First-principles data

calcium silver rhodium hydride (CaAgRhH6) (space group #216), uniaxial strain ε = -1.5% along [001] by DFT-r2SCAN (remark: without LO-TO splitting) -> maximum zone-center phonon frequency (no LO-TO splitting) 1960 cm-1
Sr8RuIr3 intermetallic (space group #221) by TM -> formation enthalpy 0.28 eV atom⁻¹
Al4PAs3 (space group #115), under biaxial strain of +3% in the (001) plane, other dimensions fixed by DFT-PBEsol -> strain-induced change in total energy 19.74 meV/atom, avg. in-plane stress (+ = tension) 4.505 GPa
YScAu2Ge2 (space group P3m1) by MACE-MPA-0 (machine-learned potential) -> bulk elastic modulus 85 GPa
FeGa intermetallic (space group #63) by vdW-DF-C09 (remark: not the ground state) -> near-Fermi-level density of states (DOS, window half-width ≈ 0.2 eV) 0.936 states/eV per atom, Fermi-surface average of vF 2.613 10⁵ m/s, spin polarisation near the Fermi level -55.16 %, largest on-site spin moment 2.051 μ_B
HgCdC4N4S4 (space group I-4), +1.5% uniaxial strain along [100] by DFT-r2SCAN -> strain-induced change in total energy 0.284 meV/atom, stress along the uniaxial loading direction (positive for tension) 0.302 GPa
GeO2 (space group Pna21), -1% uniaxial strain along [100] by DFT-PBEsol -> strain-induced change in total energy 0.181 meV/atom, stress along the uniaxial loading direction (positive for tension) -0.372 GPa
calcium palladium nitride (CaPdN) (space group #131), with the lattice vectors of CaNiN by DFT-r2SCAN (remark: doubtful: two programs disagree under PBEsol) -> Drude ħω_p (c-axis component) 1.040 eV, ρλ product along [001] 309.2 10⁻¹⁶ Ω m²
cadmium tin oxide (CdSnO3) (space group #161) by DFT-PBEsol -> Debye characteristic temperature from elastic data 446.8 K
scandium sulfide (Sc2S3) (space group #167), biaxial ε∥ = +1.6%, (11-20) plane by DFT-PBEsol (remark: without LO-TO splitting) -> maximum zone-center phonon frequency (no LO-TO splitting) 337 cm-1
DyCuP2 (space group I-4m2) by PET-OMat-S (machine-learned potential) -> lowest Γ-point phonon frequency excluding acoustic modes (imaginary reported as negative) 65.86 cm-1
Ni2S (space group Cmcm) by r2SCAN+rVV10 -> ρ_calc 5.890 g/cc, mean NN distance 2.152 Å, lattice constant a 3.492 Å, lattice parameter b 13.55 Å, lattice parameter c 3.561 Å, average distance from the S site to its 4 nearest neighbors 2.156 Å